Simulation summary

Within LDA, the (001) surface of SrCuO2 [Cmcm] (8.0 Å film) is found to have an ionization potential (IP) of 4.05 eV.